hexagonal Ca1 P4 Rh6 (No. 187) was studied in r2SCAN, where its shear modulus equals 53.5 GPa, its E-modulus equals 148 GPa and its universal anisotropy factor AU equals 2.4.

Within r2SCAN+rVV10 with HSE06 band edges, a Cl dopant on an O site in triclinic O8 Se1 Te3 (No. 2) (site 2i at 0.32 0.36 0.07) (remark: further charges may be stable) is found to have a classical NMP hole-capture barrier (initial charge state 0) of 0.15 eV.